{"formula": "reaction MoCp2Cl2* + B* → MoCp2Cl* + BCl* on Mo(110)", "xc": "r2SCAN+rVV10//rev-vdW-DF2", "remark": "this method puts whole depositions too far uphill", "reaction energy (each species adsorbed separately) [eV]": -2.59}
{"formula": "*AlCl3 → *AlCl2 + *Cl on the Al/Co-terminated CoAl(110) facet", "xc": "rev-vdW-DF2", "remark": "this method puts whole depositions too far uphill", "reaction energy (each species adsorbed separately) [eV]": -0.40}